Simulation summary

Formula	Space group	System	Functional	Remark	Result
trigonal ordered Cd₀.₂₅Zn₀.₇₅S₀.₅Te₀.₅	P3m1	Se_Te defect (site 1 of 2), 1 out of 8	r2SCAN	-	lattice constant a 4.142 Å; lattice constant c 13.51 Å; mean distance from the doped site to its 4 nearest neighbours 2.471 Å; change in volume per atom -1.451 %
orthorhombic IrCuAl₂	Cmme	neutral V_Al defect (14-fold site), 32-site supercell	PBEsol	-	density of states within about 0.4 eV of the Fermi level 0.227 states/eV per atom
triclinic Y₆As₂SbBi₃	P1̄	-	PBEsol	-	density of states within about 0.4 eV of the Fermi level 0.199 states/eV per atom
tetragonal Ca₂ScPd₃As₄	P4̄m2	Ti_Sc defect, 1 out of 4	r2SCAN	-	lattice constant a 4.269 Å; lattice constant c 10.86 Å; mean distance from the doped site to its 8 nearest neighbours 2.779 Å; change in volume per atom -0.803 %
trigonal HgSnSe	P3m1	-	r2SCAN	-	volume 29.1 Å³/atom
Bi2O2Te	I4/mmm	-	HSE06	-	calculated widest gap near the Fermi level 0.296 eV; calculated gap between filled and empty levels 0.296 eV
orthorhombic Rb₂PdP₂	Cmcm	neutral P_Pd defect, 30-site supercell	PBEsol	doubtful: the moment doesn't fit the electron count, so bands are partly filled on this k-mesh	net spin moment of the cell 0.831 μB; largest spin moment on one atom 0.142 μB
Mg6SSe5	C2/m	-	DSH	-	calculated widest gap near the Fermi level 3.235 eV; calculated gap between filled and empty levels 3.235 eV